1. gaseous H2O2, name: hydrogen peroxide: G0W0@ωB97X-D3(BJ)//ωB97X-D3(BJ) vertical ionization energy from occupied level 1 (counted from the HOMO, degenerate levels as one) 11.6 eV, vertical ionization energy from occupied level 2 (counted from the HOMO, degenerate levels as one) 12.8 eV, vertical ionization energy from occupied level 3 (counted from the HOMO, degenerate levels as one) 15.6 eV, vertical ionization energy from occupied level 4 (counted from the HOMO, degenerate levels as one) 17.7 eV, vertical ionization energy from occupied level 5 (counted from the HOMO, degenerate levels as one) 18.8 eV
2. gaseous SiMe2Br2, name: dibromodimethylsilane: G0W0@ωB97X-D3(BJ)//ωB97X-D3(BJ) vertical ionization energy from occupied level 1 (counted from the HOMO, degenerate levels as one) 10.5 eV, vertical ionization energy from occupied level 2 (counted from the HOMO, degenerate levels as one) 10.6 eV, vertical ionization energy from occupied level 3 (counted from the HOMO, degenerate levels as one) 10.9 eV, vertical ionization energy from occupied level 4 (counted from the HOMO, degenerate levels as one) 11.1 eV, vertical ionization energy from occupied level 5 (counted from the HOMO, degenerate levels as one) 12.5 eV, vertical ionization energy from occupied level 6 (counted from the HOMO, degenerate levels as one) 12.6 eV
3. gaseous Ir(Me-amd)(CO)2, name: dicarbonyl(N,N'-dimethylacetamidinato)iridium: G0W0@ωB97X-D3(BJ)//ωB97X-D3(BJ) (remark: not checked against measurements) vertical ionization energy from occupied level 1 (counted from the HOMO, degenerate levels as one) 7.7 eV, vertical ionization energy from occupied level 2 (counted from the HOMO, degenerate levels as one) 7.8 eV, vertical ionization energy from occupied level 3 (counted from the HOMO, degenerate levels as one) 8.6 eV, vertical ionization energy from occupied level 4 (counted from the HOMO, degenerate levels as one) 9.5 eV, vertical ionization energy from occupied level 5 (counted from the HOMO, degenerate levels as one) 9.8 eV, vertical ionization energy from occupied level 6 (counted from the HOMO, degenerate levels as one) 10.8 eV
4. gaseous ScI2(OH), name: hydroxodiiodoscandium: G0W0@ωB97X-D3(BJ)//ωB97X-D3(BJ) (remark: not checked against measurements) vertical ionization energy from occupied level 1 (counted from the HOMO, degenerate levels as one) 9.6 eV, vertical ionization energy from occupied level 2 (counted from the HOMO, degenerate levels as one) 10.0 eV, vertical ionization energy from occupied level 3 (counted from the HOMO, degenerate levels as one) 10.5 eV, vertical ionization energy from occupied level 4 (counted from the HOMO, degenerate levels as one) 11.1 eV, vertical ionization energy from occupied level 5 (counted from the HOMO, degenerate levels as one) 12.8 eV, vertical ionization energy from occupied level 6 (counted from the HOMO, degenerate levels as one) 17.4 eV
5. gaseous CF3CH2I, name: 1,1,1-trifluoro-2-iodoethane: G0W0@ωB97X-D3(BJ)//ωB97X-D3(BJ) vertical ionization energy from occupied level 1 (counted from the HOMO, degenerate levels as one) 10.2 eV, vertical ionization energy from occupied level 2 (counted from the HOMO, degenerate levels as one) 13.2 eV, vertical ionization energy from occupied level 3 (counted from the HOMO, degenerate levels as one) 14.6 eV, vertical ionization energy from occupied level 4 (counted from the HOMO, degenerate levels as one) 15.4 eV, vertical ionization energy from occupied level 5 (counted from the HOMO, degenerate levels as one) 15.5 eV, vertical ionization energy from occupied level 6 (counted from the HOMO, degenerate levels as one) 16.0 eV
6. gaseous [TaF5]2, name: tantalum pentafluoride dimer: G0W0@ωB97X-D3(BJ)//ωB97X-D3(BJ) (remark: not checked against measurements) vertical ionization energy from occupied level 1 (counted from the HOMO, degenerate levels as one) 15.6 eV, vertical ionization energy from occupied level 2 (counted from the HOMO, degenerate levels as one) 15.9 eV, vertical ionization energy from occupied level 3 (counted from the HOMO, degenerate levels as one) 16.3 eV, vertical ionization energy from occupied level 4 (counted from the HOMO, degenerate levels as one) 16.7 eV, vertical ionization energy from occupied level 5 (counted from the HOMO, degenerate levels as one) 17.0 eV, vertical ionization energy from occupied level 6 (counted from the HOMO, degenerate levels as one) 17.5 eV
7. gaseous tBuOH, name: tert-butanol: G0W0@ωB97X-D3(BJ)//ωB97X-D3(BJ) vertical ionization energy from occupied level 1 (counted from the HOMO, degenerate levels as one) 10.5 eV, vertical ionization energy from occupied level 2 (counted from the HOMO, degenerate levels as one) 11.7 eV, vertical ionization energy from occupied level 3 (counted from the HOMO, degenerate levels as one) 12.7 eV, vertical ionization energy from occupied level 4 (counted from the HOMO, degenerate levels as one) 12.9 eV, vertical ionization energy from occupied level 5 (counted from the HOMO, degenerate levels as one) 13.3 eV, vertical ionization energy from occupied level 6 (counted from the HOMO, degenerate levels as one) 13.7 eV
8. gaseous AlClI, name: chloroiodoaluminium: G0W0@ωB97X-D3(BJ)//ωB97X-D3(BJ) (remark: not checked against measurements) vertical ionization energy from occupied level 1 (counted from the HOMO, degenerate levels as one) 8.6 eV, vertical ionization energy from occupied level 2 (counted from the HOMO, degenerate levels as one) 10.3 eV, vertical ionization energy from occupied level 3 (counted from the HOMO, degenerate levels as one) 10.4 eV, vertical ionization energy from occupied level 4 (counted from the HOMO, degenerate levels as one) 11.8 eV, vertical ionization energy from occupied level 5 (counted from the HOMO, degenerate levels as one) 12.3 eV, vertical ionization energy from occupied level 6 (counted from the HOMO, degenerate levels as one) 12.4 eV
9. gaseous HCHO, name: formaldehyde: G0W0@ωB97X-D3(BJ)//ωB97X-D3(BJ) vertical ionization energy from occupied level 1 (counted from the HOMO, degenerate levels as one) 11.0 eV, vertical ionization energy from occupied level 2 (counted from the HOMO, degenerate levels as one) 14.7 eV, vertical ionization energy from occupied level 3 (counted from the HOMO, degenerate levels as one) 16.3 eV, vertical ionization energy from occupied level 4 (counted from the HOMO, degenerate levels as one) 17.6 eV
10. gaseous VH(OEt)3, name: triethoxohydridovanadium: G0W0@ωB97X-D3(BJ)//ωB97X-D3(BJ) (remark: not checked against measurements) vertical ionization energy from occupied level 1 (counted from the HOMO, degenerate levels as one) 8.0 eV, vertical ionization energy from occupied level 2 (counted from the HOMO, degenerate levels as one) 10.4 eV, vertical ionization energy from occupied level 3 (counted from the HOMO, degenerate levels as one) 10.5 eV, vertical ionization energy from occupied level 4 (counted from the HOMO, degenerate levels as one) 10.6 eV, vertical ionization energy from occupied level 5 (counted from the HOMO, degenerate levels as one) 10.6 eV, vertical ionization energy from occupied level 6 (counted from the HOMO, degenerate levels as one) 10.8 eV
11. gaseous SiMe(NH2)2, name: diamido(methyl)silicon: G0W0@ωB97X-D3(BJ)//ωB97X-D3(BJ) (remark: not checked against measurements) vertical ionization energy from occupied level 1 (counted from the HOMO, degenerate levels as one) 7.1 eV, vertical ionization energy from occupied level 2 (counted from the HOMO, degenerate levels as one) 9.7 eV, vertical ionization energy from occupied level 3 (counted from the HOMO, degenerate levels as one) 10.0 eV, vertical ionization energy from occupied level 4 (counted from the HOMO, degenerate levels as one) 10.4 eV, vertical ionization energy from occupied level 5 (counted from the HOMO, degenerate levels as one) 11.0 eV, vertical ionization energy from occupied level 6 (counted from the HOMO, degenerate levels as one) 11.8 eV
12. gaseous RuCpEt, name: (cyclopentadienyl)(ethyl)ruthenium: G0W0@ωB97X-D3(BJ)//ωB97X-D3(BJ) (remark: not checked against measurements) vertical ionization energy from occupied level 1 (counted from the HOMO, degenerate levels as one) 6.8 eV, vertical ionization energy from occupied level 2 (counted from the HOMO, degenerate levels as one) 7.2 eV, vertical ionization energy from occupied level 3 (counted from the HOMO, degenerate levels as one) 7.5 eV, vertical ionization energy from occupied level 4 (counted from the HOMO, degenerate levels as one) 8.5 eV, vertical ionization energy from occupied level 5 (counted from the HOMO, degenerate levels as one) 9.8 eV, vertical ionization energy from occupied level 6 (counted from the HOMO, degenerate levels as one) 10.0 eV
13. gaseous AsBr, name: arsenic monobromide: G0W0@ωB97X-D3(BJ)//ωB97X-D3(BJ) (remark: not checked against measurements) vertical ionization energy from occupied level 1 (counted from the HOMO, degenerate levels as one) 9.0 eV, vertical ionization energy from occupied level 2 (counted from the HOMO, degenerate levels as one) 11.3 eV, vertical ionization energy from occupied level 3 (counted from the HOMO, degenerate levels as one) 11.9 eV, vertical ionization energy from occupied level 4 (counted from the HOMO, degenerate levels as one) 12.5 eV, vertical ionization energy from occupied level 5 (counted from the HOMO, degenerate levels as one) 17.5 eV, vertical ionization energy from occupied level 6 (counted from the HOMO, degenerate levels as one) 19.2 eV
14. gaseous CFBr2I, name: dibromofluoroiodomethane: G0W0@ωB97X-D3(BJ)//ωB97X-D3(BJ) vertical ionization energy from occupied level 1 (counted from the HOMO, degenerate levels as one) 10.0 eV, vertical ionization energy from occupied level 2 (counted from the HOMO, degenerate levels as one) 10.3 eV, vertical ionization energy from occupied level 3 (counted from the HOMO, degenerate levels as one) 10.9 eV, vertical ionization energy from occupied level 4 (counted from the HOMO, degenerate levels as one) 11.3 eV, vertical ionization energy from occupied level 5 (counted from the HOMO, degenerate levels as one) 11.5 eV, vertical ionization energy from occupied level 6 (counted from the HOMO, degenerate levels as one) 12.0 eV
15. gaseous Hf(SiH3)Cl3, name: trichloro(silyl)hafnium: G0W0@ωB97X-D3(BJ)//ωB97X-D3(BJ) (remark: not checked against measurements) vertical ionization energy from occupied level 1 (counted from the HOMO, degenerate levels as one) 9.8 eV, vertical ionization energy from occupied level 2 (counted from the HOMO, degenerate levels as one) 12.2 eV, vertical ionization energy from occupied level 3 (counted from the HOMO, degenerate levels as one) 12.3 eV, vertical ionization energy from occupied level 4 (counted from the HOMO, degenerate levels as one) 12.7 eV, vertical ionization energy from occupied level 5 (counted from the HOMO, degenerate levels as one) 12.7 eV, vertical ionization energy from occupied level 6 (counted from the HOMO, degenerate levels as one) 13.0 eV
16. gaseous NbO(NH2), name: amidooxoniobium: G0W0@ωB97X-D3(BJ)//ωB97X-D3(BJ) (remark: not checked against measurements) vertical ionization energy from occupied level 1 (counted from the HOMO, degenerate levels as one) 7.1 eV, vertical ionization energy from occupied level 2 (counted from the HOMO, degenerate levels as one) 7.6 eV, vertical ionization energy from occupied level 3 (counted from the HOMO, degenerate levels as one) 10.1 eV, vertical ionization energy from occupied level 4 (counted from the HOMO, degenerate levels as one) 11.6 eV, vertical ionization energy from occupied level 5 (counted from the HOMO, degenerate levels as one) 11.9 eV, vertical ionization energy from occupied level 6 (counted from the HOMO, degenerate levels as one) 12.1 eV